Within scalar-relativistic PBE0, an isolated pair of neutral F and Os atoms (lowest electronic state found, relative to the separate atoms) (remark: not checked against measurements; lacks spin-orbit coupling, which matters here) is found to have an interaction energy (1.4 Å apart) of 2.206 eV, an interaction energy (1.5 Å apart) of -1.277 eV and an interaction energy (1.6 Å apart) of -3.101 eV.

Within ωB97M-V//ωB97X-D3(BJ), the gas-phase dissociation Rh(hfac)(CO)2⁺ → Rh(hfac)(CO)⁺ + CO (hfac: hexafluoroacetylacetonato) (remark: not checked against measurements) is found to have a dissociation energy at 0 K of 1.70 eV.

solid Sn(PMe3)2Cl4 (molecular crystal, space group P21/c, 2 formula units per primitive cell) was studied in rev-vdW-DF2, where its density equals 1.865 g/cm³, its lattice constant along the unique axis equals 8.476 Å and its lowest optical phonon wavenumber at Γ equals 34 cm-1.

HF adsorbed on hydroxylated monoclinic HfO2(001), with 7.6 bridging OH per nm² (coverage 0.95 per nm², intact) was studied in r2SCAN+rVV10 (remark: not checked against measurements; at best metastable, as a reacted form is lower in r2SCAN+rVV10), where its adsorption energy (negative if bound) equals -0.79 eV.

Within optB88-vdW//rev-vdW-DF2, Al(CH3)2Cl adsorbed on Cu(111) (remark: the same calculation in rev-vdW-DF2 missed its lab check) is found to have an adsorption energy (negative if bound) of -1.09 eV and a formation energy (against Al(s), CH4(g), HCl(g) and H2(g)) of -1.16 eV.

the ZrCl3(OH2)⁺ + Cl + 2e⁻ channel in electron ionization of gaseous ZrCl4(OH2) was studied in B2GP-PLYP-D3(BJ)//ωB97X-D3(BJ) (remark: not checked against measurements), where its thermochemical threshold energy at 0 K equals 11.16 eV.

Within r2SCAN, C at the (10-12)[1-210] symmetric tilt grain boundary in hcp Ru (interstitial, 5.84 solute atoms per nm²) is found to have a shortest C-Ru distance of 1.99 Å, a Bader charge of the C solute of -0.75 e and an expansion normal to the boundary, relative to the clean one of 0.30 Å.

An O atom (bonded to 4 Hf at 2.09 to 2.71 Å; 2.7 Å from the defect's centre; 3.4 Å into the amorphous HfO2 from the interface) at an O dangling bond (backed by one Hf) (charge -1; 2.0 Å into the amorphous HfO2 from the interface) in a stack of amorphous HfO2/monolayer MoS2 stack was studied in r2SCAN ΔSCF on HSE06+D3(BJ) geometries (remark: atoms' shifts narrowly missed their lab check; one small model of the interface), where its core-level O 1s binding-energy shift (relative to the same atom without the defect) equals -0.24 eV.

The etch step HF(g) → F (on 3 Re) + H (on 3 Re) (HF breaking its H-F bond) on bare Re(0001) surface (1.05 nm² cell) was studied in r2SCAN+rVV10, where its F-H distance at the transition state (a bond that the reaction breaks) equals 1.23 Å and its lower bound on the transition state's imaginary frequency equals 1118 cm-1.

Within transition-state theory on optB88-vdW//r2SCAN+rVV10 (no better than guessing on published processes), the initial uptake of tricarbonyl(trimethylenemethane)ruthenium after the inhibitor aniline (100 Pa; a layer with a one-molecule gap in each cell wherever it stays) on clean W(110) compared with amorphous SiO2 with an OH density of 4.1 nm⁻² (precursor at 10 Pa) (remark: r2SCAN+rVV10 missed its lab check on sticking probabilities; first steps on ideal surfaces, not a film's selectivity; one patch of a glass that a learned potential made; the reference surface relaxed to a lower form; the slab has a lower form; this approach missed its lab check on selectivity; uptake on W(110) may be too high) is found to have a log10 of the uptake rate on W(110) over that on SiO2 (150 °C) of 4.6.

Within r2SCAN+rVV10, one Pb atom on a freestanding ML h-BN membrane with a tetra-vacancy (B site and its three nearest-neighbour sites empty) (where it lands) (remark: this method missed its lab check) is found to have a distance from the sheet's mid-plane of 1.90 Å.

Within ωB97X-D3(BJ), gaseous Ru(tBu-dad)⁺ (doublet, cation of: (1,4-di-tert-butyl-1,4-diazabutadiene)ruthenium) is found to have a zero-point energy of 7.912 eV.

Within RPBE//rev-vdW-DF2, CH3N(C)CH2CH2N(CH2)CH3 on Al/Co-terminated CoAl(110) (remark: the same calculation in rev-vdW-DF2 missed its lab check) is found to have a formation energy (against CH4(g), NH3(g) and H2(g)) of 7.85 eV.

Within LAK on r2SCAN geometries, a Ga atom (bonded to 4 O; 3.43 Å from the defect) at an O vacancy (charge +2; the missing O was bonded to 2 Ga and 1 Zn; nearest metals Ga at 2.3 Å, Zn at 2.7 Å, Ga at 3.2 Å, Ga at 3.4 Å and Zn at 3.5 Å) in amorphous In-Ga-Zn oxide (In:Ga:Zn = 1:3:2) (remark: such values missed their lab check; a learned potential made the glass; the sign means little, as η is near 1) is found to have a quadrupole coupling C_Q of ⁷¹Ga of -9.2 MHz.

the dissociation of adsorbed CH3NC(CH3)N into adsorbed CH3CNCH3 and adsorbed N on the Ru/Si-terminated (110) surface of CsCl-type RuSi was studied in optB88-vdW//rev-vdW-DF2 (remark: not checked against measurements), where its reaction energy (each species adsorbed separately) equals 0.20 eV.

An In atom (bonded to 6 O at 2.12 to 2.44 Å) in a-InGaZnO4 obtained at a quenching rate of 270 K ps⁻¹ (defect-free, quenched sample 4) was studied in r2SCAN (remark: such values missed their lab check, which had only other elements; a learned potential made the glass), where its quadrupole coupling C_Q of ¹¹⁵In equals 220 MHz and its field-gradient asymmetry η equals 0.65.

B-doped wurtzite GaN with B on 4.17% of cation sites ((0001) film at -2% biaxial strain, one quasi-random Ga46B2N48 cell, single domain) was studied in r2SCAN (remark: not checked against measurements), where its piezoelectric constant e33 equals 0.44 C/m², its piezoelectric constant e31 equals -0.59 C/m², its piezoelectric constant e15 equals -0.37 C/m² and its piezoelectric constant e31,f of a clamped film equals -0.69 C/m².

A surface Al atom (bonded to 3 N, and to Cl of the adsorbate; 0.1 Å above the adsorbate-free surface's top heavy atom) beside reacted SiCl4 (split into Cl3Si (on Al and N) and Cl (on Al)) on clean AlN(10-10) surface (coverage 1.08 per nm²) was studied in PBEsol ΔSCF on r2SCAN+rVV10 geometries (remark: its lab check passed, but had no case like this; other products may be lower), where its core-level Al 2p3/2 binding-energy shift (relative to the substrate's own line) equals 1.11 eV.

Within B2GP-PLYP-D3(BJ)//ωB97X-D3(BJ), the gas-phase EI fragmentation pathway IF4 + e⁻ → IF3 + F⁺ + 2e⁻ (remark: not checked against measurements) is found to have a thermochemical threshold energy at 0 K of 19.19 eV.

Within RPBE//rev-vdW-DF2, O2(ads) on Ni(111) (remark: the same calculation in rev-vdW-DF2 missed its lab check) is found to have an adsorption energy (negative if bound) of -0.91 eV and a formation energy (against H2O(g) and H2(g)) of 3.82 eV.

The reaction PH3(g) + H* → PH2* + H2(g) (exchange with a surface group; the two bonds swap partners) at a surface Si atom on H-covered Si(001)-2×1, strained by −1.5% in its plane (2.29 nm² cell) was studied in rev-vdW-DF2//r2SCAN+rVV10 (remark: not checked against measurements), where its adsorption energy before reaction (negative if bound) equals -0.19 eV, its reaction energy (from the separated reactants to the separated products) equals -0.31 eV, its reaction energy (from the separated reactants to the adsorbed products, before desorption) equals -0.35 eV and its desorption energy of the gaseous product equals 0.04 eV.

an interstitial H2 molecule in amorphous Ga-Zn oxide (Ga:Zn = 1:2) was studied in DD-PBE0 (remark: a learned potential made the glass; not checked against measurements), where its standard deviation over sites beside voids of the lowest single-hop barrier (charge 0, from H2 to one H on metal and a hydroxyl) equals 0.20 eV and its standard deviation over sites beside voids of the lowest single-hop barrier (charge 0, H2 moves to another place) equals 0.32 eV.

Silicon incorporated on the zinc sublattice (Si_Zn) in B4 zinc(II) oxide (charge +2, no free-carrier scattering, 1e20 defects/cm³, averaged over directions) was studied in PBEsol (partly with r2SCAN force constants) + T-matrix and Boltzmann transport (remark: the same calculation in r2SCAN missed its lab check on dopants that give free carriers; the defect's scattering is probably a little low), where its lattice thermal conductivity at 300 K (free paths limited by boundaries to 20 nm) equals 8.32 W/(m K), its lattice thermal conductivity at 300 K (free paths limited by boundaries to 100 nm) equals 15.0 W/(m K) and its lattice thermal conductivity at 300 K (free paths limited by boundaries to 1000 nm) equals 24.4 W/(m K).

Within PBE0-D3(BJ), gaseous Hf(MeCp)2Me(OMe) is found to have a shortest Hf-C distance (centre to ligand) of 2.260 Å, a longest Hf-C distance (centre to ligand) of 2.554 Å, a Hf-O distance (centre to ligand) of 1.934 Å, an intrinsic atomic orbital charge on the central Hf of 1.33 e and a Bader charge on the central Hf of 2.29 e.